Computed values

Within SCAN, a neutral Sn vacancy in cubic BaSnO3 (space group Pm-3m) (40-atom cell) (remark: doubtful: the moment doesn't fit the electron count, so bands are partly filled on this k-mesh) is found to have a net spin magnetic moment per cell of 3.333 μB and a largest local spin magnetic moment μ_spin of 0.309 μB.